We ran LAK on r2SCAN geometries on an H that isn't a hydroxyl's at interstitial H (charge 0; with a neutral H atom or a hole on O) in low-density amorphous InGaZnO₄ (4.75 g/cm³) (remark: a learned potential made the glass; such forms are almost never the stable ones; some sites aren't minima in HSE06; most sites ionize in HSE06) and found that its ⟨a_iso(¹H)⟩ over 7 sites is 776 MHz, its ¹H isotropic hyperfine coupling a_iso (lowest of 7 sites) is 489 MHz, its isotropic ¹H HFCC (max. of 7 sites) is 1154 MHz and its 1σ scatter of the ¹H Fermi contact coupling over 7 sites is 241 MHz.